Within r2SCAN + SOC, Li2PbO3 (C2/c) is found to have a valence spin splitting of 0.00 meV, a valence spin splitting coefficient α of 0.00 eV Å, a conduction spin splitting of 0.00 meV and a conduction spin splitting coefficient α of 0.00 eV Å.